First-principles data

## sodium ferrate(IV) (P-1, triclinic), (001)-oriented surface, Na termination above O, from the bulk band edges
HSE06 results
E_vac − E_CBM: 2.3 eV